Computed values

rev-vdW-DF2//r²SCAN+rVV10 predicts that the reaction AsH2C(CH3)3(g) + Cl* → AsHC(CH3)3* + HCl(g) (exchange with a surface group; the molecule's H atom bonds to the surface group's Cl atom, and the rest of the molecule stays on the surface) at a surface Ga atom on otherwise clean GaAs(111)A 2×2 surface (As-H at a neighbouring site, 1.66 nm² periodic surface cell) (remark: not checked against measurements; the barrier may be largely the molecule's release from another site) has an Ea from the adsorbed state of 1.40 eV, a transition state energy with respect to the isolated reactants of 0.58 eV, an energy barrier of the reverse surface reaction, from adsorbed products of 0.01 eV and an overall kinetic barrier for reaction and desorption (largest cumulative climb between any state and a later one) of 1.61 eV.
HSE06-D3(BJ)//r²SCAN+rVV10 predicts that the reaction SnH3* + H* → SnH2* + H2(g) (elimination from an adsorbed fragment; the group's H leaves with the other site's H) at the two atoms of one dimer (Si-SnH3 and Si-H) on (2×1)-reconstructed Si(001) slab with the remaining surface sites capped by H atoms (computational cell spanning 2.36 nm^2) (remark: not checked against measurements; the path's product lies well above the lowest) has an energy of the separated products relative to the initial state of 2.06 eV.
LAK on r²SCAN geometries predicts that an O atom (bonded to 3 In and 1 Ga; to 2 In and 1 Ga without the defect; 2.52 Å from the defect) at interstitial H (charge -1; as H on metal; nearest metals In at 1.9 Å, In at 2.0 Å, Ga at 2.7 Å, In at 3.2 Å and In at 3.2 Å) in amorphous InGaO_x (In/Ga = 3/1) (remark: such values missed their lab check; a learned potential made the glass; usually not the lowest form at this charge; includes a lasting rearrangement of the glass) has an electric quadrupole coupling constant C_Q of the O-17 nucleus of -1.46 MHz.
r²SCAN on HSE06 geometries predicts that Ir on Ti's site in rutile TiO2 (P42/mnm) (charge +1, spin 1, about D2h symmetry, nucleus: O with 3 Ti at 1.94 to 1.98 Å, 3.56 Å from the atom with the most spin, mean of 4 alike) (remark: in a test radical the isotropic part was over 25% off the all-electron value) has a ¹⁷O Fermi contact term of -1.14 MHz and a ¹⁷O anisotropic HFCC A_aniso (A∥ = A_iso + 2A_aniso) of -0.40 MHz.
HSE06-D3(BJ)//r²SCAN+rVV10 predicts that the ligand transfer Cl* + Sn(acac)2 → acac* + SnCl(acac), which hands acac to a top Mg atom (originally bonded to 5 Cl) on MgCl2 (10-14) surface (in-plane supercell area: 1.56 nm2) (remark: r2SCAN+rVV10 missed its lab check on barriers; a lower path may exist; a more strongly bound state lies off this path) has an overall barrier height with desorption, max(Ej − Ei) for state j after state i of 1.13 eV.
r²SCAN+rVV10 gives a surface Pd atom (bonded to H and 9 Pd, and to Si of the adsorbate; 0.1 Å above the adsorbate-free surface's top heavy atom) beside reacted SiH(NMe2)3 (split into C6H18N3Si (on Pd) and H (on Pd)) on adsorbate-free Pd (111) facet (adsorbate coverage of 0.95 per nm²) (remark: other products may be lower) a Pd-H bond distance of 1.83 Å, a d_min(Pd–Pd) of 2.76 Å, a longest Pd-Pd bond distance of 2.85 Å and a Pd–Si bond length to the adsorbate of 2.31 Å.
r²SCAN on HSE06 geometries gives the aluminum–aluminum complex (Al_Si–Al_Si) in hafnon (HfSiO4) (charge -1, spin 1/2, about Cs symmetry, nucleus: Al with 4 O at 1.72 to 1.73 Å, part of the defect, 3.29 Å from the atom with the most spin) (remark: this charge is never the stable one; the isotropic part lacks core polarization) an isotropic hyperfine parameter a for ²⁷Al of -6.17 MHz and a b(²⁷Al) = (A∥ − A_iso)/2 of 0.35 MHz.
LAK with a full core hole on r²SCAN geometries gives an O atom (neighbours Ga at 1.89 Å (which has 4 O), Zn at 1.96 Å (4 O), Zn at 2.07 Å (4 O), In at 2.38 Å (3 O); 3.18 Å from the defect) at an O vacancy (charge 0; the missing O was bonded to 2 In and 2 Zn; nearest metals In at 1.6 Å, Zn at 1.8 Å, In at 2.3 Å, Zn at 2.5 Å and Zn at 3.4 Å) in amorphous indium gallium zinc oxide with an atomic ratio of In:Ga:Zn = 2:1:3 (1 eV broadening, energies calibrated against the measured ZnO peak) (remark: not checked against measurements; a learned potential made the glass) a X-ray absorption cross-section σ at O K-edge peak 1 of 4 of 1.12 Mb, an absolute height of the 2nd of 4 peaks in the oxygen K-edge absorption spectrum of 0.60 Mb, an O K-edge XANES intensity at the top of peak 3 of 4 (as a cross section) of 0.39 Mb and an O K-edge absorption cross section at the 4th of 4 peaks of 0.42 Mb.
PBE0-D3(BJ)/SMD//B3LYP-D4 predicts that Si–O bond cleavage in SiF3-OZr(OH)3 (zirconium silicate cluster model) by OH⁻ in aqueous solution (3 extra explicit H2O, [etchant] = 1 M, associative pathway) (remark: this method missed its lab check; the metal has fewer neighbors than in many solids, so may react far more easily than its film; the metal may hold too few waters; forms with a further bridge, which can be much lower, were left out) has a ΔG‡(25 °C, largest rise from reactants or any earlier minimum) of 46.2 kJ mol⁻¹ and a log10 of the Eyring rate constant per bond (s⁻¹) at 25 °C and 1 M etchant of 4.7.
rev-vdW-DF2 predicts that the reaction IrCp(CO)2* + O* → Ir(CO)2* + cyclo[CH(O)CHCHCHCH]* on Ir(211) precovered with 7.7 O per nm² (1.82 nm² cell) (remark: this method missed its lab check on clean surfaces' barriers; a lower path, on which other bonds change too, may exist; only an estimate, as no saddle converged; the clean surface's cell may differ in width; the clean surface's value is doubtful) has a ΔETS relative to the clean surface (gas-phase reference for both) of 4.01 eV.
RPBE gives Au (Fm-3m, #225) (pure shear stress on the (111) plane in the [1-10] direction) (remark: so low a stress is rough, and there may be a later peak) a true shear stress τ at γ = 1.4% of 0.16 GPa, a true shear stress τ at γ = 3.5% of 0.38 GPa, a true shear stress τ at γ = 5.2% of 0.51 GPa, a true shear stress τ at γ = 6.1% of 0.55 GPa, a true shear stress τ at γ = 7% of 0.58 GPa and a true shear stress τ at γ = 8.8% of 0.60 GPa.
r²SCAN+rVV10 gives a free-standing (-111) film of 6 cation layers cut from monoclinic (P21/c) Hf0.5Zr0.5O2 (Hf and Zr in alternate planes, with 2 H2O taken up on each face, doped with 2 Y for Hf and 1 O vacancy per 44 Å² cell, dopants in the outermost cation layer at the face with the higher vacuum level before doping) (remark: not checked against measurements; sensitive to the arrangement of H; the k-mesh can miss a band edge) an IE on the side of the slab with the higher vacuum level before doping of 5.14 eV, a vacuum level minus VBM at the face whose vacuum level was lower before doping of 6.58 eV, an EA, face with the higher undoped vacuum level of 0.80 eV, an electron affinity at the face with the lower vacuum level before doping of 2.23 eV and a calculated energy gap (counting any surface states) of 4.35 eV.
LAK on r²SCAN geometries gives magnesium-doped GaAlAs2 (P-4m2) with [Mg_Ga] = 1.4×10²¹ cm⁻³ (12.5% of that sublattice) (ordered alloy, periodic dopants in charge state q = 0, undoped lattice parameters from r2SCAN, w/o SOC) (remark: not checked against measurements) a height of the valence-band maximum (VBM) above the Fermi energy of 0.247 eV and a distance of the Fermi level below the bottom of the conduction band of 2.177 eV.
r²SCAN+rVV10//rev-vdW-DF2 predicts that the reaction HCOOH* → HCOO* + H* on Ru(10-15) precovered with 1.2 DMBD per nm² (1.69 nm² cell, dmbd: 2,3-dimethylbutadiene) (remark: the same calculation in rev-vdW-DF2 missed its lab check on clean surfaces' barriers; an adsorbed state may be short-lived) has a reaction barrier measured from the adsorbed reactant of 0.54 eV.
GGA-PBEsol gives interstitial fluorine atom at the 1/2⟨111⟩ screw dislocation in Ta (Im-3m, #229) (b = 1/2⟨111⟩, line direction ⟨111⟩, defect spacing of 8.5 Å along the line) a shortest bond length of F at the dislocation core of 2.13 Å, a Löwdin atomic charge of F at the dislocation core of -0.28 e, a distance of the lowest-energy site from the dislocation core centre of 2.1 Å and an excess Voronoi volume of the lowest-energy site, evaluated in the undecorated dislocation core of 1.6 %.
r²SCAN predicts that a free-standing 1.28 nm diameter [100] nanowire of TiAl (P4/mmm) (indices of the four-atom cell, 32 atoms per repeat, as Al16Ti16) has a N_broken/N_bulk for bonds no longer than 3.37 Å in the ideal cut of 22 % and a share of atoms with fewer nearest neighbours than in the bulk (ideal cut) of 62 %.